Calculated properties

PBEsol run on Ag3 In4 [No. 139] finished: E_form = 0.00 eV/atom
PBE run on CoSb2 [Pnnm] finished: E_form = -0.16 eV/atom [experiment: CoSb2 (P21/c): formation enthalpy = -13 kcal/mol, or -0.188 eV/atom (single crystal, 298 K)]